Formula	Space group	System	Method	Remark	Result
Ba3HfTiMnO9	P3m1	-	PBEsol	-	ΔHf -3.04 eV/atom
Na2CoSe2	Ibam	Cr_{Co} defect, 1 in 6	LDA	not the ground state	density of states N(E) averaged over approximately EF ± 0.4 eV 0.722 states/eV per atom; spin polarization around the Fermi energy -30.96 %; net spin magnetisation per cell 12.3 μB; largest local magnetic moment (spin contribution) 1.950 μB